* Cu (111), bare, reaction HfCp(OMe)3 → Hf(C5H5)(OMe)2* + OMe* (HfCp(OMe)3 = (cyclopentadienyl)trimethoxohafnium) at a full inhibitor layer of aniline (bound by aniline → C6H6N* + ½ H2; 5.4 per nm²), less one molecule per cell,, 1.48 nm² cell, gas at 10 Pa: transition-state theory on r2SCAN+rVV10 (remark: not checked against measurements; a structure isn't fully relaxed; from a constrained structure, not a true saddle; the final products' energy is unknown; with estimated vibrations) log10(net TOF / s⁻¹) at 150 °C, without competing reactions -30.8, log10(net TOF / s⁻¹) at 250 °C, without competing reactions -25.7, log10(net TOF / s⁻¹) at 350 °C, without competing reactions -22.2
* bare W(110), reaction WOCl4 → WOCl3* + Cl* at a full inhibitor layer of aniline (bound by aniline → C6H6N* + ½ H2; 2.7 per nm²), 1.48 nm² cell, gas at 10 Pa: transition-state theory on r2SCAN+rVV10 (remark: not checked against measurements; each molecule is taken to wait as the bound ion; from a constrained structure, not a true saddle; the adsorbed precursor is ionized, so this holds only at about one per cell; with estimated vibrations) Arrhenius activation energy Ea with the adsorbed state as initial state, T = 400 °C 0.46 eV, log10 of the frequency factor for reaction of the adsorbed molecule in s⁻¹ at 400 °C 12.2, common logarithm of the forward reaction rate coefficient (per second, from the adsorbed state) at 400 °C 8.8, log10(r_fwd / s⁻¹) per site at 400 °C, reverse reaction neglected 4.0
* bare (100) face of TiN, reaction Ru(cymene)(chd) → Ru(cymene)* + chd* (Ru(cymene)(chd) = (1,3-cyclohexadiene)(p-cymene)ruthenium) at a full inhibitor layer of acetylacetone (enol) (bound by Hacac → C5H7O2* + ½ H2; 3.4 per nm²), 1.78 nm² cell, gas at 10 Pa: transition-state theory on optB88-vdW//r2SCAN+rVV10 (remark: not checked against measurements; a surface atom is drawn up, over an unknown barrier; from a constrained structure, not a true saddle; its electronic state is in doubt; the final products' energy is unknown; with estimated vibrations) log10(net TOF / s⁻¹) at 150 °C, without competing reactions -74.6, log10(net TOF / s⁻¹) at 250 °C, without competing reactions -60.8, log10(net TOF / s⁻¹) at 350 °C, without competing reactions -51.4
* HfO2(-111) (monoclinic, chlorinated, terminal Cl 2.3/nm², bridging Cl 6.9/nm²), tricarbonyl(trimethylenemethane)ruthenium adsorbed, 1.31 nm² cell: r2SCAN+rVV10 (remark: not checked against measurements; includes the strain of a crowded layer) adsorption energy of the intact molecule, negative when bound -0.51 eV
* amorphous SiO2 with 4.1 OH per nm², reaction O-[C10H23Si]* + MoO2Cl2 → O-MoOCl2(O[C10H23Si])* at a full inhibitor layer of (dimethylamino)dimethyl(octyl)silane (bound by SiMe2(nOct)(NMe2) + H* → SiC10H23* + C2H7N; 2.8 per nm²), less one molecule per cell,, 1.45 nm² cell, gas at 10 Pa: transition-state theory on optB88-vdW//r2SCAN+rVV10 (remark: not checked against measurements; one patch of a glass that a learned potential made; the product can fall back, so it assumes a further step that takes 1 s; the reference layer relaxed to a lower form; the slab has a lower form; with estimated vibrations) log10(net TOF / s⁻¹) at 250 °C, without competing reactions -10.9, log10(net TOF / s⁻¹) at 400 °C, without competing reactions -11.0, log10(net TOF / s⁻¹) at 550 °C, without competing reactions -11.7
* Co (0001), bare, reaction CoCp2 → Co(C5H5)* + C5H5* (CoCp2 = bis(cyclopentadienyl)cobalt) at a full inhibitor layer of acetic acid (bound by AcOH → C2H3O2* + ½ H2; 6.8 per nm²), less one molecule per cell,, 1.47 nm² cell, gas at 10 Pa: transition-state theory on rev-vdW-DF2//r2SCAN+rVV10 (remark: not checked against measurements; a structure isn't fully relaxed; from a constrained structure, not a true saddle; its electronic state is in doubt; the inhibitors move aside, over an unknown barrier; with estimated vibrations) common logarithm of the forward reaction rate coefficient (per second, from the adsorbed state) at 250 °C -31.3
* bare Mo(110), (cyclopentadienyl)indium adsorbed on a full inhibitor layer of butanethiol (bound by BuSH → C4H9S* + ½ H2; 5.9 per nm²), 1.54 nm² cell, gas at 10 Pa: transition-state theory on rev-vdW-DF2//r2SCAN+rVV10 (remark: not checked against measurements; with estimated vibrations) log10 θeq of the intact molecule at 250 °C, neglecting reactions -10.6
* bare Ru(0001), reaction Ru(EtCp)2 → C14H17Ru* + H* (by C-H scission; Ru(EtCp)2 = bis(ethylcyclopentadienyl)ruthenium) at a full inhibitor layer of FC6H4NH2 (bound by FC6H4NH2 → C6H5NF* + ½ H2; 2.5 per nm²), 1.57 nm² cell, gas at 10 Pa: transition-state theory on r2SCAN+rVV10 (remark: not checked against measurements; assumes that the H is carried off; with estimated vibrations) log10(net TOF / s⁻¹) at 150 °C, without competing reactions -3.8, log10(net TOF / s⁻¹) at 250 °C, without competing reactions -3.4, log10(net TOF / s⁻¹) at 350 °C, without competing reactions -3.1